First-principles data

crystal  case  theory  remark  lowest-energy charge state when the Fermi level lies at the monolayer MoS2 valence-band edge [e]  equilibrium charge state (EF at the 1L-MoS2 CBM) [e]
S vacancy decorated with 2 H atoms in the interfacial region of amorphous HfO2 on monolayer MoS2  1.5 Å from interface 1 in monolayer MoS2  HSE06+D3(BJ)  one site in one model; shallow levels aren't counted; the passivant doesn't stay bonded at the defect; its depth differs with its charge; a broken-symmetry spin state  3  0.00